DFT results

substitutional C on the Si site near the SiO2/4H-SiC(11-20) interface, site bonded to 3 C + 1 O, 4H-SiC region, 0.9 Å from interface 1; TASK (remark: one site in one model; the same calculation in HSE06 missed its lab check); ε(0/-1) − E_VBM, 4H-SiC: 2.62 eV